Simulation summary

α-GeTe [R3m], Ag on Ge's site / r2SCAN+rVV10 / distance from the Ag atom to its nearest neighbour, Te (charge -1) 2.85 Å / displacement of the Ag atom from the lattice site (charge -1) 0.09 Å